First-principles data

Formula; System; Method; Hubbard-corrected r2SCAN band gap underlying one-shot GW [eV]
T′-La2CuO4; start: r²SCAN+U; DFT (r²SCAN+U); 1.18